Relaxed structures from a DFT study of interstitial Pt in YAl3N4 (Cm)

They can include metastable forms and reference structures, such as a clean host or a free molecule. Learned potentials proposed many of the starting structures, and made any amorphous part.

A periodic cell (Al27N36PtY9, charge +4), relaxed in r2SCAN with forces of up to 0.38 eV/Å left:
73
Lattice="0 -9.8123 0 9.1326 0 5.0285 -8.6343 -4.9061 5.0669" pbc="T T T"
N 0.08 -8.331 1.326
N 0.083 -1.475 1.323
Pt -1.697 -9.804 1.377
N 0.149 -4.902 1.376
Al 1.96 -8.193 1.998
Al 1.957 -1.615 1.993
Al 1.864 -4.903 2.108
Al -1.319 -4.9 2.491
Al -0.539 -8.082 3.007
Al -0.54 -1.72 3.003
N 4.649 -8.179 3.293
N 4.648 -1.628 3.294
N 4.665 -4.904 3.402
N -1.124 -9.807 3.514
N -1.1 -6.457 3.561
N -1.098 -3.346 3.563
N -4.561 -13.027 3.939
N -4.788 -9.809 3.885
N 1.158 -8.156 3.916
N -4.561 -6.59 3.938
N 1.16 -1.653 3.913
N 1.438 -4.903 4.035
N 7.253 -9.808 4.167
Al 6.227 -8.151 4.343
Al -5.359 -4.904 4.262
Al 6.227 -1.654 4.344
Al 6.292 -4.903 4.402
Al -5.575 -11.454 4.478
Al -5.574 -8.165 4.478
Al 0.476 -6.391 4.638
Al 0.476 -3.414 4.639
Al 0.51 -9.812 4.746
Y -8.199 -4.899 4.844
Y -2.831 -9.809 4.928
Y 3.189 -8.163 4.928
Y 3.187 -1.641 4.932
Y 9.012 -6.56 5.086
Y -2.672 -6.518 5.102
Y -2.673 -3.289 5.103
Y 9.016 -3.245 5.082
Y 3.355 -4.909 5.169
N -2.582 -11.394 6.33
N 5.8 -11.266 6.29
N 3.046 -9.809 6.27
N 5.8 -8.351 6.291
N -2.584 -8.225 6.331
N 3.45 -6.675 6.36
N -5.825 -4.902 6.376
N 3.45 -3.135 6.363
N -5.856 -11.453 6.496
N -5.857 -8.167 6.496
N -2.457 -4.905 6.518
N 6.058 -4.903 6.505
N 0.054 -9.809 6.593
N 0.146 -6.549 6.557
N 0.147 -3.26 6.559
Al -0.909 -11.425 7.143
Al 4.724 -9.809 7.054
Al -0.911 -8.194 7.144
Al 5.135 -6.609 7.119
Al -0.748 -4.904 7.14
Al 5.135 -3.195 7.12
Al -4.066 -11.412 7.45
Al -4.067 -8.207 7.45
Al 1.943 -6.623 7.44
Al -4.054 -4.903 7.433
Al 1.942 -3.185 7.441
Al 1.779 -9.811 7.582
N 2.209 -4.905 8.2
N 1.911 -11.483 8.559
N 1.914 -8.14 8.556
N -1.489 -11.451 8.979
N -1.489 -8.166 8.98

A periodic cell (Al27N36PtY9, charge +2), relaxed in r2SCAN with forces of up to 0.19 eV/Å left:
73
Lattice="0 -9.8123 0 9.1326 0 5.0285 -8.6343 -4.9061 5.0669" pbc="T T T"
N -0.036 -8.255 1.331
N 0.008 -4.864 1.313
N 0.175 -1.549 1.424
N 2.866 -9.755 1.691
Pt 3.36 -7.545 1.889
Al 1.697 -4.817 2.063
Al 1.824 -1.719 2.218
Al 1.346 -8.685 2.379
Al -1.362 -11.439 2.512
Al -1.464 -8.195 2.506
Al -1.398 -4.907 2.494
N 4.848 -8.237 3.416
N -1.258 -6.553 3.447
N -1.302 -9.823 3.53
N 4.89 -4.883 3.529
N -1.262 -3.277 3.477
N 4.732 -1.706 3.487
N -4.662 -9.753 3.846
N -4.667 -13.031 3.895
N -4.662 -6.517 3.933
N 1.238 -4.952 3.917
N 1.223 -11.481 4.043
N 7.167 -6.57 3.975
N 1.087 -8.281 4.133
Al -5.576 -11.368 4.173
Al -5.509 -4.874 4.297
Al -5.542 -8.158 4.418
Al 0.325 -6.564 4.507
Al 0.351 -3.328 4.497
Al 6.33 -1.672 4.511
Al 6.406 -8.271 4.605
Al 6.417 -4.799 4.646
Al 0.266 -9.893 4.65
Y 3.169 -8.16 4.919
Y 3.215 -4.929 4.946
Y -2.768 -13.089 5.088
Y -8.56 -11.454 5.097
Y 3.189 -11.452 5.066
Y -2.844 -9.886 5.108
Y -8.578 -8.104 5.092
Y -2.747 -6.606 5.05
N -6.078 -11.053 6.007
N 3.347 -9.752 6.311
N 3.333 -6.559 6.308
N 3.375 -3.322 6.335
N -2.293 -11.485 6.393
N -2.564 -8.231 6.411
N -2.544 -4.964 6.372
N 5.993 -8.172 6.502
N 0.086 -6.563 6.523
N 6.013 -4.903 6.549
N 0.15 -3.362 6.499
N 6.029 -1.627 6.494
N 0.122 -9.806 6.58
N -5.829 -8.16 6.57
Al -0.612 -11.496 7.128
Al 5.047 -9.782 7.065
Al 5.021 -6.537 7.091
Al -0.852 -4.951 7.116
Al 5.07 -3.267 7.091
Al -0.864 -8.195 7.17
Al 1.871 -9.755 7.436
Al 1.862 -6.56 7.435
Al 1.878 -3.325 7.413
Al -4 -8.215 7.556
Al -3.881 -5.02 7.6
Al -3.128 -11.407 7.97
N 1.891 -11.458 8.316
N 1.995 -4.921 8.44
N 1.985 -8.162 8.462
N -1.449 -4.95 9.006
N -1.356 -8.147 9.061
Y 0.481 -4.954 10.018

A periodic cell (Al27N36PtY9, charge +2, atomic moments summing to 1.7 μB), relaxed in r2SCAN with forces of up to 0.11 eV/Å left:
73
Lattice="0 -9.8123 0 9.1326 0 5.0285 -8.6343 -4.9061 5.0669" pbc="T T T"
Y 0.013 -3.232 0.038
Y 0.036 -6.625 0.091
N 0.123 -4.915 1.322
N 0.173 -1.527 1.445
N 0.203 -8.354 1.535
Al 2.068 -8.116 2.002
Al 2.04 -1.687 1.986
Al 1.84 -4.887 2.072
Al -1.552 -8.095 2.341
Al -1.57 -1.748 2.312
Al -1.395 -4.897 2.427
Al 0.275 -9.897 2.907
N -1.559 -9.832 3.05
N 4.659 -8.153 3.396
N -1.246 -6.548 3.39
N -1.275 -3.258 3.397
N 4.601 -1.622 3.441
N 4.721 -4.897 3.465
N 1.22 -11.35 3.808
N 1.361 -8.075 3.803
N 7.13 -9.802 3.94
N 1.23 -4.835 3.924
N -4.54 -9.796 4.046
N -4.629 -6.514 3.972
N -4.646 -3.258 3.958
N 7.211 -6.572 4.059
N 7.166 -3.204 4.062
Al 6.263 -8.158 4.447
Al 0.363 -6.468 4.422
Al 0.33 -3.207 4.433
Al -5.465 -11.418 4.505
Al -5.457 -8.169 4.508
Al -5.521 -4.888 4.457
Al 6.314 -4.898 4.524
Al 6.214 -1.622 4.477
Y 3.163 -4.879 5.018
Y -2.734 -13.051 5.065
Y 3.103 -11.362 5.088
Y -2.514 -9.786 5.062
Y 3.289 -8.185 5.13
Y -2.709 -6.536 5.062
Pt 0.625 -9.236 5.301
N -2.538 -11.417 6.429
N -2.577 -8.154 6.444
N 5.904 -8.109 6.422
N 3.306 -6.496 6.388
N -2.574 -4.892 6.388
N 3.281 -3.24 6.363
N 5.901 -1.681 6.428
N 0.089 -13.041 6.524
N -5.79 -11.395 6.507
N 3.401 -9.805 6.517
N -5.791 -8.206 6.515
N 0.087 -6.523 6.542
N -5.773 -4.901 6.494
N 5.978 -4.887 6.514
N 0.017 -9.814 7.088
Al 5.002 -6.482 7.132
Al -0.888 -4.871 7.133
Al 4.977 -3.277 7.111
Al 5.134 -9.816 7.199
Al -0.897 -11.489 7.283
Al -0.949 -8.094 7.303
Al -4.026 -11.396 7.521
Al -4.05 -8.19 7.542
Al 1.865 -6.528 7.52
Al -4.029 -4.9 7.519
Al 1.857 -3.246 7.519
Al 1.974 -9.795 7.696
N 1.976 -4.884 8.499
N 2.023 -11.462 8.586
N 2.042 -8.123 8.576
Y 0.436 -4.909 10.023

A periodic cell (Al27N36PtY9), relaxed in r2SCAN with forces of up to 0.20 eV/Å left:
73
Lattice="0 -9.8123 0 9.1326 0 5.0285 -8.6343 -4.9061 5.0669" pbc="T T T"
Y 0.114 -6.572 0.072
N -0.007 -8.301 1.34
N -0.068 -4.838 1.317
N 0.1 -1.667 1.423
Al 1.685 -4.871 2.011
Al 1.813 -1.711 2.137
Al 1.61 -8.468 2.178
Pt 3.552 -7.091 2.162
Al -1.413 -8.226 2.513
Al -1.418 -4.904 2.529
Al -1.396 -1.678 2.514
N -1.245 -6.575 3.45
N 4.719 -1.608 3.45
N -1.32 -9.855 3.523
N 4.916 -8.175 3.488
N -1.32 -3.297 3.548
N 5.003 -4.76 3.565
N -4.678 -9.833 3.886
N -4.644 -6.553 3.948
N 1.221 -4.943 3.892
N -4.729 -3.263 3.919
N 1.152 -8.268 4
N 7.211 -6.518 4.027
N 1.23 -1.681 4
Al -5.664 -11.427 4.235
Al -5.517 -8.194 4.443
Al 0.308 -9.87 4.539
Al 0.353 -6.576 4.467
Al -5.549 -4.931 4.462
Al 0.34 -3.329 4.495
Al 6.335 -1.619 4.485
Al 6.432 -8.25 4.633
Al 6.484 -4.74 4.709
Y 3.191 -8.185 4.915
Y 3.244 -4.972 4.851
Y -8.549 -8.135 5.05
Y -2.723 -6.521 5.05
Y 3.184 -1.676 5.05
Y -2.82 -9.85 5.133
Y -2.841 -12.985 5.163
N -6.379 -11.218 5.965
N 3.384 -9.791 6.301
N 3.348 -6.56 6.288
N 3.367 -3.385 6.29
N -2.147 -11.4 6.422
N -2.547 -8.161 6.395
N -2.568 -4.878 6.393
N 0.186 -9.736 6.507
N 6.012 -8.194 6.545
N 0.094 -6.538 6.498
N -5.886 -5.025 6.535
N 0.181 -3.373 6.487
N 5.999 -1.659 6.498
N -5.832 -8.208 6.559
N 6.008 -4.907 6.591
Al -0.453 -11.458 7.136
Al 5.054 -9.821 7.095
Al -0.836 -8.162 7.14
Al 5.024 -6.554 7.112
Al -0.856 -4.908 7.132
Al 5.023 -3.306 7.121
Al 1.903 -9.749 7.403
Al 1.885 -6.553 7.428
Al 1.897 -3.381 7.401
Al -3.988 -8.15 7.549
Al -4.023 -4.902 7.523
Al -2.978 -11.306 8.01
N 1.82 -11.47 8.225
N 2.038 -8.17 8.433
N 2.005 -4.953 8.456
N -1.322 -8.081 9.042
N -1.396 -4.919 9.029
Y 0.519 -5.007 10.073

A periodic cell (Al27N36PtY9, charge -4), relaxed in r2SCAN with forces of up to 0.12 eV/Å left:
73
Lattice="0 -9.8123 0 9.1326 0 5.0285 -8.6343 -4.9061 5.0669" pbc="T T T"
Y 0.329 -6.504 0.199
N -0.259 -8.259 1.299
N -0.139 -4.79 1.435
N -0.077 -1.774 1.376
Pt 2.668 -6.524 1.843
Al 1.345 -8.418 2.248
Al 1.615 -1.697 2.195
Al -1.594 -8.2 2.539
Al 1.396 -4.654 2.474
Al -1.497 -11.478 2.554
Al -1.547 -4.886 2.58
Al 4.655 -3.277 2.645
N 2.728 -3.206 2.712
N -4.677 -9.76 3.537
N -1.466 -9.826 3.516
N 5.081 -8.101 3.489
N -1.458 -6.574 3.532
N 4.997 -4.949 3.508
N 4.949 -1.611 3.543
N -1.488 -3.255 3.583
N -4.79 -3.401 3.703
N -4.728 -6.489 3.752
Al -5.389 -11.419 4.09
N 0.936 -11.392 4.055
N 0.943 -8.301 4.089
Al -5.576 -8.197 4.134
Al -5.688 -4.955 4.342
N 0.837 -4.845 4.252
Al 0.179 -6.582 4.527
Al 0.107 -9.848 4.646
Y 3.151 -8.104 4.624
Al 6.578 -8.049 4.647
Al 6.513 -4.908 4.582
Al 6.457 -1.753 4.62
Y 3.084 -4.89 4.68
Al 0.111 -3.189 4.673
Y 3.075 -1.694 4.737
Y -8.426 -8.23 5.009
Y -3.01 -9.834 5.108
Y -2.971 -6.543 5.147
Y -8.569 -5.012 5.093
Y -3.004 -13.045 5.18
N -4.44 -11.421 5.714
N 3.32 -9.767 6.003
N 3.289 -6.533 6.097
N 3.337 -3.296 6.136
N -6.372 -4.991 6.311
N -2.071 -11.435 6.359
N -2.358 -4.907 6.377
N -2.59 -8.177 6.46
N 5.952 -8.129 6.454
N 0.061 -6.592 6.511
N 5.991 -4.921 6.474
N 5.992 -1.67 6.473
N 0.149 -9.763 6.591
N 0.225 -3.255 6.624
Al 4.994 -9.788 6.833
Al 4.946 -6.504 6.965
Al 4.991 -3.34 6.972
Al -0.634 -4.9 7.075
Al -0.852 -8.197 7.168
Al -0.545 -11.421 7.273
Al 1.947 -9.766 7.275
Al 1.849 -6.558 7.265
Al 1.974 -3.289 7.399
Al -3.441 -11.411 7.559
Al -3.097 -4.889 8.009
N 1.965 -8.15 8.182
N 2.007 -11.41 8.321
N 1.878 -4.957 8.313
N -1.417 -4.922 9.009
N -1.147 -11.392 9.144
N -1.282 -8.187 9.06

A periodic cell (Al27N36PtY9, charge -3, atomic moments summing to 1.7 μB), relaxed in r2SCAN with forces of up to 0.18 eV/Å left:
73
Lattice="0 -9.8123 0 9.1326 0 5.0285 -8.6343 -4.9061 5.0669" pbc="T T T"
N 0.216 -8.151 1.093
N 0.191 -4.861 1.095
N 0.191 -1.601 1.089
Al 1.997 -8.13 1.73
Al 1.946 -4.848 1.782
Al 1.935 -1.585 1.794
Al -1.385 -8.142 2.121
Al -1.405 -4.837 2.116
Al -1.372 -1.585 2.149
Al 4.516 -3.264 2.518
N -1.29 -6.478 2.997
N -1.219 -9.76 3.08
N -1.26 -3.217 3.079
N 4.639 -8.184 3.414
N 1.461 -8.055 3.499
N 4.537 -4.922 3.505
N 4.548 -1.615 3.504
N 1.332 -4.809 3.556
N 1.321 -1.535 3.576
Al 0.423 -6.433 3.684
Al 0.488 -9.672 3.809
Al 0.431 -3.184 3.825
N -4.31 -9.793 4.044
N -4.333 -6.539 4.026
N -4.355 -3.256 4.017
N 6.964 -9.837 4.167
N 6.935 -6.544 4.187
N 6.901 -3.277 4.216
Al -5.233 -11.418 4.518
Al -5.227 -4.907 4.516
Al -5.224 -8.167 4.555
Al 6.168 -8.191 4.558
Al 6.104 -4.918 4.603
Al 6.119 -1.63 4.603
Y 2.982 -11.425 5.08
Y -2.312 -9.783 5.073
Y 3.143 -8.182 5.063
Y -2.324 -6.601 5.055
Y 2.968 -4.923 5.082
Y -2.371 -3.29 5.05
Pt 0.369 -7.839 5.6
N -5.667 -11.395 6.41
N -2.487 -11.45 6.436
N 3.374 -9.819 6.43
N -5.712 -8.133 6.449
N 3.393 -6.545 6.415
N -2.485 -4.954 6.433
N -5.669 -4.884 6.412
N 3.329 -3.269 6.389
N 5.927 -11.428 6.525
N -2.635 -8.204 6.507
N 5.922 -8.18 6.487
N 5.905 -4.875 6.514
Al 5.057 -3.248 7.143
Al 5.087 -9.803 7.17
Al 5.109 -6.526 7.16
Al -0.958 -11.492 7.497
Al -4.027 -11.434 7.528
Al -1.077 -8.258 7.536
Al -4.025 -4.917 7.522
Al -0.944 -4.928 7.473
N 0.105 -13.114 7.57
N 0.116 -6.59 7.609
Al 2.019 -13.079 7.714
N 0.072 -9.862 7.659
Al 2.004 -9.796 7.697
Al 2.071 -6.574 7.721
N 2.337 -11.441 8.59
N 2.351 -8.191 8.623
N 2.347 -4.915 8.58
Y 0.501 -11.399 9.817
Y 0.488 -8.136 9.8
Y 0.519 -4.865 9.804

A periodic cell (Al27N36PtY9, charge -1, atomic moments summing to 0.7 μB), relaxed in r2SCAN with forces of up to 0.18 eV/Å left:
73
Lattice="0 -9.8123 0 9.1326 0 5.0285 -8.6343 -4.9061 5.0669" pbc="T T T"
N 0.036 -8.184 1.446
N 0.179 -4.971 1.353
N 0.177 -1.583 1.354
N 2.802 -3.275 1.616
Al 1.784 -4.921 2.28
Al 1.783 -1.63 2.279
N 2.757 -9.783 2.392
N 2.756 -6.585 2.392
Al -1.349 -4.934 2.443
Al -1.35 -1.613 2.445
Al -1.421 -8.18 2.539
Al 1.555 -8.191 2.497
Al 4.679 -9.778 2.619
Al 4.685 -6.586 2.618
N -1.272 -3.275 3.389
N -1.335 -9.848 3.508
N -1.331 -6.511 3.504
N 4.891 -4.888 3.464
N -4.443 -3.264 3.519
N 4.892 -1.665 3.465
N 4.968 -8.181 3.585
Al -5.473 -11.508 3.844
N -4.67 -9.799 3.79
N -4.669 -6.538 3.797
Al -5.474 -4.83 3.85
N 1.124 -11.481 4.089
N 1.131 -4.881 4.09
N 0.989 -8.181 4.245
Al -5.533 -8.172 4.265
Al 6.474 -4.928 4.455
Al 0.273 -3.276 4.521
Al 6.473 -1.619 4.456
Al 0.237 -9.854 4.605
Al 6.521 -8.18 4.559
Al 0.24 -6.507 4.602
Y 3.166 -8.177 4.814
Y 3.21 -4.969 4.872
Y 3.204 -1.571 4.866
Y -2.758 -13.087 5.058
Y -8.36 -11.517 5.055
Y -2.859 -9.856 5.096
Y -8.543 -8.183 5.105
Y -2.85 -6.51 5.095
Y -8.361 -4.851 5.055
Pt -5.588 -13.048 5.715
N 3.383 -3.27 6.151
N 3.358 -9.764 6.253
N 3.361 -6.592 6.254
N -2.565 -11.471 6.448
N -2.574 -8.184 6.363
N -2.572 -4.894 6.448
N 6.086 -4.947 6.391
N 6.088 -1.594 6.392
N 6.073 -8.176 6.505
N 0.005 -3.275 6.476
N 0.023 -9.819 6.552
N 0.022 -6.537 6.55
Al 5.175 -3.269 6.781
Al 5.086 -9.767 6.972
Al 5.086 -6.582 6.976
Al -0.882 -8.179 7.142
Al -0.852 -11.458 7.18
Al -0.857 -4.899 7.18
Al 1.806 -3.269 7.202
Al 1.821 -9.776 7.325
Al 1.822 -6.575 7.324
Al -3.973 -8.181 7.567
N 1.957 -11.455 8.155
N 1.958 -4.894 8.156
N 1.963 -8.174 8.389
N -1.302 -8.179 9.023
N -1.222 -11.455 9.071
N -1.222 -4.904 9.071

A periodic cell (Al27N36PtY9, charge +1, atomic moments summing to 0.8 μB), relaxed in r2SCAN with forces of up to 0.12 eV/Å left:
73
Lattice="0 -9.8123 0 9.1326 0 5.0285 -8.6343 -4.9061 5.0669" pbc="T T T"
N 0.047 -8.256 1.349
N -0.052 -4.854 1.316
N 0.103 -1.648 1.416
Pt 3.498 -7.164 2.082
Al 1.661 -4.817 2.052
Al 1.804 -1.73 2.147
Al 1.575 -8.594 2.258
Al -1.406 -8.218 2.502
Al -1.418 -4.913 2.526
Al -1.397 -1.678 2.508
N 4.86 -8.166 3.441
N -1.244 -6.58 3.447
N -1.312 -9.849 3.507
N -1.316 -3.3 3.533
N 4.71 -1.624 3.462
N 4.963 -4.777 3.576
N -4.681 -9.831 3.883
N 1.214 -4.951 3.91
N -4.734 -3.278 3.924
N 1.158 -8.295 4.049
N -4.651 -6.563 3.956
N 7.191 -6.534 4.016
N 1.218 -1.692 4.006
Al -5.644 -11.437 4.168
Al -5.531 -8.197 4.441
Al 0.347 -6.59 4.48
Al -5.559 -4.947 4.459
Al 0.328 -3.335 4.501
Al 6.321 -1.629 4.494
Al 0.293 -9.893 4.566
Al 6.398 -8.262 4.608
Al 6.453 -4.737 4.71
Y 3.222 -4.969 4.89
Y 3.196 -8.191 4.955
Y -2.834 -13.018 5.141
Y -8.554 -11.463 5.108
Y -2.819 -9.85 5.113
Y -8.571 -8.129 5.053
Y -2.726 -6.547 5.052
Y 3.175 -1.687 5.053
N -6.253 -11.079 5.954
N 3.372 -9.805 6.318
N 3.34 -6.566 6.312
N 3.353 -3.383 6.313
N -2.22 -11.416 6.419
N -2.565 -8.184 6.403
N -2.581 -4.902 6.388
N 0.154 -9.77 6.523
N 6.01 -8.198 6.525
N 0.084 -6.555 6.504
N 0.153 -3.377 6.493
N 5.993 -1.666 6.503
N -5.841 -8.21 6.566
N -5.877 -5.047 6.563
N 6.005 -4.915 6.589
Al -0.519 -11.478 7.123
Al 5.056 -9.827 7.088
Al -0.855 -8.176 7.147
Al 5.02 -6.556 7.12
Al -0.873 -4.929 7.127
Al 5.02 -3.315 7.124
Al 1.88 -9.767 7.411
Al 1.868 -6.565 7.442
Al 1.872 -3.39 7.409
Al -4.024 -4.943 7.518
Al -4.002 -8.161 7.554
Al -3.014 -11.292 8.016
N 1.827 -11.485 8.251
N 2.017 -8.187 8.441
N 1.983 -4.963 8.469
N -1.344 -8.095 9.047
N -1.422 -4.922 9.023
Y 0.494 -4.984 10.076

A periodic cell (Al27N36PtY9, charge +3, atomic moments summing to 0.9 μB), relaxed in r2SCAN with forces of up to 0.29 eV/Å left:
73
Lattice="0 -9.8123 0 9.1326 0 5.0285 -8.6343 -4.9061 5.0669" pbc="T T T"
Y -0.117 -6.577 0.086
Y -0.114 -3.235 0.083
N 0.114 -1.467 1.35
N 0.097 -8.349 1.353
N 0.164 -4.906 1.368
Pt -1.802 -9.798 1.471
Al 1.971 -8.21 1.997
Al 1.974 -1.603 1.995
Al 1.875 -4.904 2.1
Al -1.294 -4.904 2.494
Al -0.486 -1.67 3.043
Al -0.489 -8.137 3.051
N 4.667 -8.187 3.267
N 4.668 -1.619 3.266
N 4.688 -4.905 3.391
N -1.063 -6.479 3.538
N -1.059 -3.328 3.536
N -0.991 -9.813 3.727
N -4.584 -13.028 3.931
N -4.799 -9.808 3.881
N 1.226 -8.143 3.935
N -4.586 -6.587 3.931
N 1.23 -1.665 3.935
N 1.437 -4.904 4.019
Al 6.249 -8.184 4.308
Al -5.405 -4.902 4.33
Al 6.25 -1.619 4.309
Al 6.308 -4.903 4.406
Al -5.583 -11.458 4.481
Al -5.582 -8.16 4.481
Al 0.5 -6.403 4.636
Al 0.501 -3.404 4.634
Al 0.588 -9.812 4.835
Y -2.816 -9.811 4.933
Y 3.245 -8.161 4.938
Y 3.247 -1.644 4.94
Y -2.67 -6.554 5.038
Y -2.667 -3.252 5.036
Y 3.348 -4.903 5.127
N -2.573 -11.396 6.331
N 5.726 -11.268 6.258
N 2.989 -9.808 6.272
N 5.722 -8.34 6.256
N -2.572 -8.225 6.33
N 3.402 -6.637 6.357
N -5.794 -4.903 6.392
N -2.504 -4.903 6.371
N 3.402 -3.168 6.361
N -5.848 -11.454 6.492
N -5.842 -8.169 6.493
N 0.135 -6.541 6.547
N 6.055 -4.901 6.51
N 0.134 -3.265 6.546
N 0.067 -9.808 6.666
Al 4.682 -9.806 7.054
Al 5.092 -6.596 7.108
Al -0.82 -4.903 7.099
Al 5.093 -3.204 7.109
Al -0.904 -11.427 7.152
Al -0.904 -8.189 7.154
Al -4.055 -11.421 7.439
Al -4.052 -8.2 7.44
Al -4.039 -4.902 7.384
Al 1.919 -6.6 7.46
Al 1.917 -3.207 7.461
Al 1.762 -9.809 7.623
N 2.176 -4.904 8.282
N 1.903 -11.491 8.574
N 1.906 -8.129 8.572
N -1.481 -11.459 8.992
N -1.482 -8.156 8.993
N -1.394 -4.901 8.989
Y 0.744 -4.905 9.838

A periodic cell (Al27N36PtY9, charge +4), relaxed in r2SCAN with forces of up to 0.12 eV/Å left:
73
Lattice="0 -9.8123 0 9.1326 0 5.0285 -8.6343 -4.9061 5.0669" pbc="T T T"
N -0.137 -1.654 1.206
N 0.144 -4.951 1.385
N 0.229 -8.154 1.559
Al 1.948 -4.869 1.898
Al 2.061 -8.295 2.014
Al 1.558 -1.672 1.966
Al -1.403 -11.459 2.529
Al -1.271 -4.862 2.547
Al -1.28 -8.207 2.589
Al -3.364 -6.507 2.587
N 5.023 -5.007 3.441
N -1.226 -9.83 3.515
N 4.949 -8.175 3.489
N -1.642 -6.539 3.528
N -1.259 -3.259 3.506
N 5.03 -1.687 3.492
N 1.328 -4.697 3.745
N 1.265 -1.677 3.837
N -4.623 -9.81 3.902
N 1.602 -8.512 3.907
N -4.73 -6.548 3.851
N -4.667 -3.299 3.857
Al -5.62 -8.228 4.166
Al -5.64 -4.877 4.186
Pt 1.364 -6.617 4.276
Al -5.469 -11.459 4.379
Al 0.406 -9.903 4.47
Al 0.35 -3.21 4.461
Al 6.549 -8.064 4.601
Al 6.51 -5.086 4.659
Al 6.588 -1.665 4.743
Y 3.261 -11.263 4.824
Y 3.332 -4.627 4.757
Y -8.485 -8.256 5.031
Y -8.487 -14.626 5.125
Y -8.424 -11.5 5.14
Y -2.744 -9.758 5.103
Y -2.792 -3.408 5.061
Y 3.765 -7.968 5.327
Al -1.481 -6.549 5.424
N 2.487 -6.301 5.786
N -6.122 -8.111 6.145
Y -4.318 -6.581 6.115
N -6.096 -5.035 6.172
N 3.407 -3.11 6.223
N -2.483 -11.51 6.341
N 3.442 -9.776 6.321
N -2.349 -7.989 6.301
N -2.374 -5.139 6.319
N -5.702 -11.473 6.447
N 0.172 -9.886 6.445
N 0.177 -3.239 6.441
N 6.052 -8.151 6.519
N 6.085 -4.914 6.549
N 6.06 -1.642 6.567
N -0.093 -6.549 6.733
Al -0.79 -11.477 7.11
Al 5.119 -9.881 7.143
Al 5.064 -3.255 7.075
Al -0.583 -8.286 7.165
Al -0.605 -4.815 7.18
Al 1.932 -3.185 7.348
Al 1.91 -9.864 7.359
Al 1.634 -6.487 7.392
Al -3.921 -11.497 7.484
Al -2.98 -8.266 8.006
Al -3.026 -4.887 8.022
N 1.917 -8.157 8.202
N 1.872 -4.859 8.278
N 2.043 -11.422 8.42
N -1.392 -14.666 9.032
N -1.387 -8.282 9.024
N -1.189 -11.478 9.052

A periodic cell (Al27N36PtY9, charge -1, atomic moments summing to 0.5 μB), relaxed in r2SCAN:
73
Lattice="0 -9.8123 0 9.1326 0 5.0285 -8.6343 -4.9061 5.0669" pbc="T T T"
N 0.22 -8.153 1.147
N 0.198 -4.862 1.18
N 0.231 -1.758 1.293
Al 2.004 -8.122 1.801
Al 2.043 -4.86 1.778
Al 2.069 -1.526 1.855
Al -1.422 -8.143 2.139
Al -1.479 -4.846 2.146
Al -1.499 -1.581 2.179
Al 4.57 -3.276 2.525
N -1.302 -6.478 3.041
N -1.259 -9.763 3.067
N -1.322 -3.216 3.121
Al 0.485 -3.091 3.135
N 4.677 -8.195 3.413
Al 0.454 -6.346 3.522
N 4.539 -4.926 3.514
N 1.33 -4.707 3.535
N 4.579 -1.61 3.475
N 1.38 -8.037 3.59
N 1.356 -1.5 3.647
Al 0.428 -9.687 3.846
N -4.37 -9.8 4.033
N -4.345 -6.53 4.046
N -4.372 -3.267 4.029
N 7.05 -9.855 4.189
N 6.964 -6.549 4.183
N 6.927 -3.284 4.208
Al -5.257 -11.441 4.525
Al -5.253 -4.899 4.518
Al -5.242 -8.156 4.554
Al 6.206 -8.202 4.559
Al 6.107 -4.926 4.603
Al 6.136 -1.638 4.581
Y 3.039 -11.465 5.087
Y -2.38 -9.802 5.054
Y 3.195 -8.175 5.062
Y -2.349 -6.612 5.064
Y 2.937 -4.942 5.083
Y -2.397 -3.291 5.065
Pt 0.507 -7.553 5.59
N -5.658 -11.41 6.444
N -2.474 -11.444 6.434
N 3.314 -9.817 6.416
N 3.403 -6.548 6.436
N -2.451 -4.961 6.434
N -5.661 -4.843 6.432
N 3.292 -3.314 6.411
N 5.86 -11.434 6.504
N -2.591 -8.226 6.493
N 5.903 -8.184 6.483
N -5.678 -8.116 6.47
N 5.889 -4.881 6.514
Al 5.032 -9.798 7.164
Al 5.098 -6.528 7.171
Al 5.013 -3.271 7.15
N 0.092 -13.102 7.394
N 0.08 -6.627 7.436
Al -0.936 -11.471 7.481
Al -3.989 -11.438 7.545
Al -1.045 -8.296 7.512
Al -3.986 -4.911 7.519
Al -0.912 -4.915 7.477
N 0.098 -9.852 7.642
Al 1.971 -13.102 7.716
Al 2.002 -9.818 7.724
Al 2.073 -6.577 7.716
N 2.308 -11.47 8.613
N 2.322 -8.184 8.64
N 2.274 -4.938 8.631
Y 0.485 -8.184 9.825
Y 0.499 -11.405 9.855
Y 0.546 -4.956 9.978
